Computed values

We ran HSE06 on r²SCAN geometries on a Zn atom (bonded to 4 O; 3.68 Å from the defect) at interstitial H (charge -1; as H on metal; nearest metals In at 1.8 Å, In at 2.8 Å, Ga at 3.0 Å, Zn at 3.2 Å and In at 3.3 Å) in a-InGaZnO₄ (low density, 5.24 g/cc) (remark: such values missed their lab check; a learned potential made the glass; usually not the lowest form at this charge; includes a lasting rearrangement of the glass) and found that its C_Q (e²qQ/h) of ⁶⁷Zn is -19.9 MHz.
When a Zn atom (bonded to 4 O; 3.50 Å from the defect) at an O vacancy holding one H (charge +1; as H on metal; the missing O was bonded to 1 In and 3 Zn; nearest metals In at 1.9 Å, Zn at 2.0 Å, Zn at 2.0 Å, Zn at 2.3 Å and Zn at 3.4 Å) in amorphous indium zinc oxide with an atomic In:Zn ratio of 1:3 is calculated with HSE06 on r²SCAN geometries (remark: such values missed their lab check; a learned potential made the glass; includes a lasting rearrangement of the glass; the sign means little, as η is near 1), the C_Q (e²qQ/h) of ⁶⁷Zn is -10.1 MHz.
We ran LAK on r²SCAN geometries on a Zn atom (bonded to 4 O; 2.65 Å from the defect) at interstitial H (charge -1; as H on metal; nearest metals Zn at 1.7 Å, Zn at 1.7 Å, Zn at 2.7 Å, In at 2.9 Å and Zn at 3.0 Å) in In-Ga-Zn oxide (amorphous, 1:1:2 metal atomic ratio) (remark: such values missed their lab check; a learned potential made the glass; usually not the lowest form at this charge) and found that its C_Q (e²qQ/h) of ⁶⁷Zn is 24.9 MHz.
We ran LAK on r²SCAN geometries on a Zn atom (bonded to 4 O; 3.49 Å from the defect) at an O vacancy holding one H (charge -1; as H on metal; the missing O was bonded to 1 In, 1 Ga and 1 Zn; nearest metals Ga at 2.0 Å, In at 2.1 Å, Zn at 2.4 Å, In at 3.2 Å and Zn at 3.5 Å) in In-Ga-Zn oxide (amorphous, 1:1:4 metal atomic ratio) (remark: such values missed their lab check; a learned potential made the glass; it may ionize in a larger cell; metals trap two of the electrons, and in HSE06 such forms are almost never as stable as charge +1) and found that its C_Q (e²qQ/h) of ⁶⁷Zn is -28.5 MHz.
We ran DFT (r2SCAN) on a Zn atom (bonded to 4 O; 2.47 Å from the defect) at interstitial H (charge -1; as H on metal; nearest metals Zn at 1.6 Å, In at 2.1 Å, Zn at 2.5 Å, Ga at 2.5 Å and Zn at 3.2 Å) in In-Ga-Zn oxide (amorphous, 2:1:2 metal atomic ratio) (remark: such values missed their lab check; a learned potential made the glass; usually not the lowest form at this charge; includes a lasting rearrangement of the glass) and found that its C_Q (e²qQ/h) of ⁶⁷Zn is -13.4 MHz and its quadrupolar asymmetry parameter η_Q is 0.37.
When a Zn atom (bonded to 4 O at 1.98 to 2.04 Å) in amorphous indium zinc oxide with an atomic In:Zn ratio of 1:1 (defect-free, quenched sample 3) is calculated with LAK on r²SCAN geometries (remark: such values missed their lab check; a learned potential made the glass; the sign means little, as η is near 1), the C_Q (e²qQ/h) of ⁶⁷Zn is -17.9 MHz.
When a Zn atom (bonded to 4 O; 3.98 Å from the defect) at an O vacancy holding one H (charge -1; as H on metal; the missing O was bonded to 1 In, 1 Ga and 1 Zn; nearest metals Zn at 1.5 Å, Ga at 1.6 Å, In at 2.4 Å, Ga at 3.1 Å and Zn at 3.3 Å) in In-Ga-Zn oxide (amorphous, 1:3:2 metal atomic ratio) is calculated with LAK on r²SCAN geometries (remark: such values missed their lab check; a learned potential made the glass; the structure isn't a minimum in HSE06; metals trap two of the electrons, and in HSE06 such forms are almost never as stable as charge +1), the C_Q (e²qQ/h) of ⁶⁷Zn is 13.2 MHz.
When a Zn atom (bonded to 4 O; to 5 O without the defect; 2.76 Å from the defect) at interstitial H (charge +1; as a hydroxyl; nearest metals In at 2.6 Å, In at 2.6 Å, Zn at 2.7 Å, Zn at 2.8 Å and Zn at 3.0 Å) in amorphous indium zinc oxide with an atomic In:Zn ratio of 2:1 is calculated with DFT (r2SCAN) (remark: such values missed their lab check; a learned potential made the glass; includes a lasting rearrangement of the glass), the C_Q (e²qQ/h) of ⁶⁷Zn is -9.3 MHz and the quadrupolar asymmetry parameter η_Q is 0.84.
When a Zn atom (bonded to 4 O at 1.89 to 2.04 Å) (the higher in coupling of 2 such) in In-Ga-Zn oxide (amorphous, 2:1:1 metal atomic ratio) (defect-free, quenched sample 7) is calculated with HSE06 on r²SCAN geometries (remark: such values missed their lab check; a learned potential made the glass; the sign means little, as η is near 1), the C_Q (e²qQ/h) of ⁶⁷Zn is -16.1 MHz.
We ran DFT (r2SCAN) on a Zn atom (bonded to 4 O; 3.95 Å from the defect) at interstitial H (charge -1; as H on metal; nearest metals In at 1.9 Å, In at 1.9 Å, Zn at 3.5 Å, Zn at 3.5 Å and In at 3.6 Å) in In-Ga-Zn oxide (amorphous, 4:2:3 metal atomic ratio) (remark: such values missed their lab check; a learned potential made the glass; usually not the lowest form at this charge; includes a lasting rearrangement of the glass) and found that its C_Q (e²qQ/h) of ⁶⁷Zn is -24.3 MHz and its quadrupolar asymmetry parameter η_Q is 0.62.
When a Zn atom (bonded to 4 O at 1.93 to 2.01 Å) in In-Ga-Zn oxide (amorphous, 1:3:6 metal atomic ratio) (defect-free, quenched sample 2) is calculated with HSE06 on r²SCAN geometries (remark: such values missed their lab check; a learned potential made the glass), the C_Q (e²qQ/h) of ⁶⁷Zn is 29.9 MHz.
When a Zn atom (neighbours O at 1.92, 1.97 and 1.98 Å; H at 1.68 Å; nearest metal Ga at 3.04 Å; 1.68 Å from the defect) at interstitial H (charge -1; as H on metal; nearest metals Zn at 1.7 Å, In at 2.0 Å, In at 2.6 Å, Zn at 3.0 Å and Ga at 3.1 Å) in In-Ga-Zn oxide (amorphous, 1:2:1 metal atomic ratio) is calculated with LAK on r²SCAN geometries (remark: such values missed their lab check; a learned potential made the glass; usually not the lowest form at this charge), the C_Q (e²qQ/h) of ⁶⁷Zn is 17.2 MHz and the quadrupolar asymmetry parameter η_Q is 0.62.
We ran HSE06 on r²SCAN geometries on a Zn atom (bonded to 5 O at 1.93 to 2.26 Å) in In-Ga-Zn oxide (amorphous, 3:1:2 metal atomic ratio) (defect-free, quenched sample 6) (remark: such values missed their lab check; a learned potential made the glass) and found that its C_Q (e²qQ/h) of ⁶⁷Zn is 14.6 MHz.
When a Zn atom (bonded to 4 O; 3.05 Å from the defect) at interstitial H (charge +1; as a hydroxyl; nearest metals Zn at 2.5 Å, In at 2.5 Å, Ga at 2.6 Å, Zn at 2.7 Å and Zn at 3.0 Å) in In-Ga-Zn oxide (amorphous, 5:1:6 metal atomic ratio) is calculated with DFT (r2SCAN) (remark: such values missed their lab check; a learned potential made the glass; includes a lasting rearrangement of the glass), the C_Q (e²qQ/h) of ⁶⁷Zn is 14.6 MHz and the quadrupolar asymmetry parameter η_Q is 0.80.
When a Zn atom (bonded to 4 O at 1.91 to 2.12 Å) in amorphous Ga-Zn oxide (Ga:Zn = 1:2) (defect-free, quenched sample 2) is calculated with DFT (r2SCAN) (remark: such values missed their lab check; a learned potential made the glass), the C_Q (e²qQ/h) of ⁶⁷Zn is 29.5 MHz and the quadrupolar asymmetry parameter η_Q is 0.50.